DFT results

Formula; Symmetry; System; Functional; Remark; Result
W2MoVS8; Pmm2; +1.5% biaxial strain in the (010) plane, other dimensions held; PBE+D3(BJ); -; "mean distance to the nearest neighbour 2.389 Å; shortest distance from W to its first shell of neighbours 2.392 Å; longest distance from W to its first shell of neighbours 2.413 Å"
Ge5Si9; R3m, no. 160; uniaxial ε_[0001] = +1.5%, ε⊥ = 0; DFT (PBE); -; "mean distance to the nearest neighbour 2.409 Å; shortest distance from Si to its first shell of neighbours 2.388 Å; longest distance from Si to its first shell of neighbours 2.454 Å"
Br2Cl3Rb5; Immm, no. 71; (001) biaxial strain, ε∥ = +1%, ε⊥ = 0; DFT (PBEsol); -; "mean distance to the nearest neighbour 3.306 Å; shortest distance from Rb to its first shell of neighbours 3.277 Å; longest distance from Rb to its first shell of neighbours 3.435 Å"
InS3Sc; -; 2D form; PBE+D3(BJ); -; "mean distance to the nearest neighbour 2.510 Å; height between the outermost atoms 6.329 Å; lattice constant a 3.515 Å; lattice constant b 13.80 Å; mean distance from the In site to its 3 nearest neighbours 2.611 Å"
Al5RuW2; P4/mmm, no. 123; +1.12% shear deformation between [100] and [001]; DFT (PBEsol); -; "mean distance to the nearest neighbour 2.683 Å; shortest distance from Al to its first shell of neighbours 2.683 Å; longest distance from Al to its first shell of neighbours 2.846 Å"
Y3Sc2InN6; Cm; +3% shear strain between [100] and [010]; DFT (PBEsol); -; "mean distance to the nearest neighbour 2.279 Å; shortest distance from N to its first shell of neighbours 2.247 Å; longest distance from N to its first shell of neighbours 2.453 Å"
TaNbSb2O10; Pm; +2.4% biaxial strain in the (001) plane, other dimensions held; DFT (PBEsol); -; "mean distance to the nearest neighbour 1.958 Å; shortest distance from Nb to its first shell of neighbours 1.882 Å; longest distance from Nb to its first shell of neighbours 2.270 Å"
CGe3Si3Sn; Cm, no. 8; (010) biaxial strain, ε∥ = +1.5%, ε⊥ = 0; DFT (PBEsol); -; "mean distance to the nearest neighbour 2.216 Å; shortest distance from Si to its first shell of neighbours 1.923 Å; longest distance from Si to its first shell of neighbours 2.636 Å"
InGaO3; Cm; +3.6% biaxial strain in the (001) plane, other dimensions held; DFT (PBEsol); -; "mean distance to the nearest neighbour 1.967 Å; shortest distance from In to its first shell of neighbours 2.023 Å; longest distance from In to its first shell of neighbours 2.260 Å"
FeMn3Ni4; P4/mmm, no. 123; (001) biaxial strain, ε∥ = +2%, ε⊥ = 0; DFT (PBEsol); -; "mean distance to the nearest neighbour 2.510 Å; shortest distance from Ni to its first shell of neighbours 2.497 Å; longest distance from Ni to its first shell of neighbours 2.752 Å"
K2GeBr6; P4/mnc; on the lattice of K2SnBr6; r2SCAN meta-GGA; -; "mean distance to the nearest neighbour 2.726 Å; mean distance from the Ge site to its 6 nearest neighbours 2.504 Å"
S4Se2Sn2Ti; P3m1, no. 156; +6.75% shear deformation between [1-100] and [0001]; r2SCAN+D3(BJ); -; "mean distance to the nearest neighbour 2.540 Å; shortest distance from Ti to its first shell of neighbours 2.446 Å; longest distance from Ti to its first shell of neighbours 2.600 Å"
defect chalcopyrite zinc gallium selenide; -; (001) biaxial strain, ε∥ = +3%, ε⊥ = 0; DFT (PBE); -; "mean distance to the nearest neighbour 2.482 Å; shortest distance from Zn to its first shell of neighbours 2.536 Å; longest distance from Zn to its first shell of neighbours 2.536 Å"
CrKLaO3; C2, no. 5; (001) biaxial strain, ε∥ = +2.4%, ε⊥ = 0; DFT (PBEsol); -; "mean distance to the nearest neighbour 2.122 Å; shortest distance from Cr to its first shell of neighbours 1.946 Å; longest distance from Cr to its first shell of neighbours 2.014 Å"
MgO2Zn; R3m, no. 160; (0001) biaxial strain, ε∥ = +3%, ε⊥ = 0; DFT (PBE); -; "mean distance to the nearest neighbour 2.022 Å; shortest distance from Zn to its first shell of neighbours 2.024 Å; longest distance from Zn to its first shell of neighbours 2.055 Å"
NbS2Cl2; C2/m; -3.6% uniaxial strain along [001], other dimensions held; PBE+D3(BJ); -; "mean distance to the nearest neighbour 2.321 Å; shortest distance from Nb to its first shell of neighbours 2.482 Å; longest distance from Nb to its first shell of neighbours 2.870 Å"
barium titanate (BaTiO3); Pm-3m, no. 221; in the BaTaO3 lattice; DFT (PBE); -; "mean distance to the nearest neighbour 2.229 Å; mean distance from the Ti site to its 6 nearest neighbours 2.059 Å"
SSeV; -; 2D form, biaxially strained in plane by -0.5%; DFT (PBE); -; "mean distance to the nearest neighbour 2.410 Å; height between the outermost atoms 3.102 Å; shortest distance from V to its first shell of neighbours 2.361 Å; longest distance from V to its first shell of neighbours 2.509 Å"
As2B5GaN4; Amm2, no. 38; in the GaB5N4P2 lattice; PBE+D3(BJ); -; "mean distance to the nearest neighbour 1.549 Å; mean distance from the As site to its 3 nearest neighbours 1.869 Å"
Hg2Cd3S4Se; R3m; on the lattice of Hg2Zn3S4Se; DFT (PBEsol); -; "mean distance to the nearest neighbour 2.416 Å; mean distance from the Cd site to its 4 nearest neighbours 2.419 Å"
InGaPSb; Pmm2; on the lattice of InGaAsSb; DFT (PBE); -; "mean distance to the nearest neighbour 2.615 Å; mean distance from the P site to its 4 nearest neighbours 2.602 Å"
Au2KO4Rb; Amm2, no. 38; (001) biaxial strain, ε∥ = -3%, ε⊥ = 0; DFT (PBEsol); doubtful; mean distance to the nearest neighbour 2.176 Å
AgC6; P6/mmm; -; DFT (PBEsol); -; "mean distance to the nearest neighbour 1.686 Å; lattice constant a 4.249 Å; mean distance from the Ag site to its 12 nearest neighbours 3.310 Å"
La2Sc2SiSn; I4mm, no. 107; (001) biaxial strain, ε∥ = +1%, ε⊥ = 0; DFT (PBEsol); -; "mean distance to the nearest neighbour 3.030 Å; shortest distance from Sn to its first shell of neighbours 3.060 Å; longest distance from Sn to its first shell of neighbours 3.377 Å"
N2NbZr; P3m1, no. 156; +1.5% shear deformation between [1-100] and [0001]; DFT-LDA; -; "mean distance to the nearest neighbour 2.024 Å; shortest distance from N to its first shell of neighbours 1.978 Å; longest distance from N to its first shell of neighbours 2.120 Å"
hexagonal close-packed palladium; -; +2.25% shear deformation between [1-100] and [0001]; DFT (PBEsol); -; "mean distance to the nearest neighbour 2.719 Å; shortest distance from Pd to its first shell of neighbours 2.719 Å; longest distance from Pd to its first shell of neighbours 2.800 Å"
LiZnPS4; I-4; -4.5% biaxial strain in the (001) plane, other dimensions held; DFT (PBEsol); -; "mean distance to the nearest neighbour 2.116 Å; shortest distance from P to its first shell of neighbours 2.042 Å; longest distance from P to its first shell of neighbours 2.042 Å"
cubic strontium magnesium tungstate; -; (001) biaxial strain, ε∥ = +3.6%, ε⊥ = 0; r2SCAN meta-GGA; -; "mean distance to the nearest neighbour 2.131 Å; shortest distance from O to its first shell of neighbours 1.923 Å; longest distance from O to its first shell of neighbours 2.154 Å"
AgGaO4Zn2; P2/m, no. 10; in the AgCd2GaO4 lattice; DFT (PBEsol); -; "mean distance to the nearest neighbour 2.118 Å; mean distance from the Zn site to its 6 nearest neighbours 2.301 Å"
AlGa2Sb3; P3m1, no. 156; -; DFT (PBEsol); -; "mean distance to the nearest neighbour 2.651 Å; lattice constant a 4.338 Å; lattice constant c 10.62 Å; mean distance from the Sb site to its 4 nearest neighbours 2.656 Å"
VNbMo2O10; P4mm; +1.2% shear strain between [001] and [100]; DFT (PBE); -; "mean distance to the nearest neighbour 1.762 Å; shortest distance from Mo to its first shell of neighbours 1.783 Å; longest distance from Mo to its first shell of neighbours 1.801 Å"
GeLi8O6; P6_3cm, no. 185; uniaxial ε_[1-100] = +1%, ε⊥ = 0; DFT (PBEsol); -; "mean distance to the nearest neighbour 1.885 Å; shortest distance from Ge to its first shell of neighbours 1.762 Å; longest distance from Ge to its first shell of neighbours 1.805 Å"